Calculated properties

According to DFT-r2SCAN, a (110) film of MnCoPtGa (thickness of about 8 Å, with substitution of the outermost Co by Ni) has a net magnetic moment μ of 1.3 Bohr magnetons per atom.
At the PET-MAD-S 1.6 (machine-learned potential) level, CdSnAsSb [I212121] shows an isotropic shear modulus μ (Hill approximation) of 20.16 GPa, a Young's modulus (Voigt–Reuss–Hill average) of 52.90 GPa, a Poisson's ratio (Voigt–Reuss–Hill average) of 0.312, an aggregate compressional wave velocity VP of 3.615 km/s, a transverse sound velocity vt of the polycrystalline aggregate of 1.891 km/s and a ΘD (elastic) of 199.4 K.